Simulation summary

- monoclinic HfO$_2$(010) sandwiched between TiN(001) electrodes with an excess of 7.5 O atoms/nm², Ti atom (bonded to 6 N at 1.96 to 2.34 Å; bonded to the added N; 0.3 Å into the electrode from the electrode's outer plane) at N on O's site (1.5 Å into the monoclinic HfO2(010) from the electrode's outer plane) in a stack: LAK ΔSCF on r²SCAN geometries (remark: atoms' shifts narrowly missed their lab check; one small model of the interface; includes a wider rearrangement of the stack) core-level Ti 2p binding-energy shift (relative to the same atom without the defect) -0.65 eV
- ZrHfO$_4$ [Pc], complex formed by a substitutional Sc impurity at the Hf site and a substitutional Ti impurity at the Hf site, polar orthorhombic phase, Hf and Zr in alternate (001) planes, charge -1, atom: Ti with 7 O at 1.83 to 2.44 Å, part of the defect: r²SCAN ΔSCF (remark: such values missed their lab check, which had only other elements) core-level Ti 2p binding-energy shift (relative to Ti on Hf's site at charge 0) -0.26 eV, initial-state part of the Ti 2p shift (relative to Ti on Hf's site at charge 0) -0.31 eV, final-state (screening) part of the Ti 2p shift (relative to Ti on Hf's site at charge 0) 0.05 eV
- m-ZrO$_2$, complex formed by a substitutional Ca impurity at the Zr site and a substitutional Ti impurity at the Zr site, charge -2, atom: Ti with 7 O at 1.79 to 2.66 Å, part of the defect: r²SCAN ΔSCF (remark: such values missed their lab check, which had only other elements) core-level Ti 2p binding-energy shift (relative to Ti on Zr's site at charge 0) -0.53 eV, initial-state part of the Ti 2p shift (relative to Ti on Zr's site at charge 0) -0.74 eV, final-state (screening) part of the Ti 2p shift (relative to Ti on Zr's site at charge 0) 0.21 eV
- monoclinic ZrO$_2$(010) sandwiched between TiN(001) electrodes with an excess of 5.5 O atoms/nm², Ti atom (bonded to 1 O at 1.96 Å, 5 N at 2.02 to 2.35 Å and 1 F at 2.08 Å; bonded to the added F; in the electrode's outer plane) at F on O's site (2.0 Å into the monoclinic ZrO2(010) from the electrode's outer plane) in a stack: r²SCAN ΔSCF (remark: atoms' shifts narrowly missed their lab check; one small model of the interface) core-level Ti 2p binding-energy shift (relative to the same atom without the defect) -0.24 eV
- monoclinic HfO2(001) between Ti3AlC(001) electrodes, Ti atom (bonded to 1 N at 2.08 Å, 1 O at 2.47 Å and 4 Al at 2.73 to 3.03 Å; bonded to the added N; in the electrode's outer plane) at N on C's site (2.1 Å into the electrode from the electrode's outer plane) in a stack: PBEsol ΔSCF on r²SCAN geometries (remark: atoms' shifts narrowly missed their lab check; one small model of the interface; the stack's own moments are left out) core-level Ti 2p binding-energy shift (relative to the same atom without the defect) -0.08 eV, initial-state part of the Ti 2p shift (relative to the same atom without the defect) -0.04 eV, final-state (screening) part of the Ti 2p shift (relative to the same atom without the defect) -0.04 eV
- rutile TiO$_2$, substitutional Cu impurity at the Ti site, charge -3, atom: Ti with 6 O at 1.84 to 2.05 Å, 3.5 Å from the defect: PBEsol ΔSCF on r²SCAN geometries (remark: such values missed their lab check, which had only other elements; less sure, as charge may have moved towards the hole) core-level Ti 2p binding-energy shift (relative to the perfect crystal) -0.61 eV